monoclinic ZrO2, F–Hf defect pair (FO–HfZr), charge 0, spin 1/2, on the O site with 3 Zr at a mean 2.09 Å, about C1 symmetry, nucleus: Zr with 7 O at 2.09 to 2.28 Å, 3.37 Å from the atom with the most spin / DD-PBE0 on HSE06 geometries (remark: hardly checked against measurements for such a metal; the orbital term is left out, and may be large; the isotropic part lacks core polarization) / ⁹¹Zr anisotropic hyperfine coupling constant b (A∥ = a + 2b) -4.56 MHz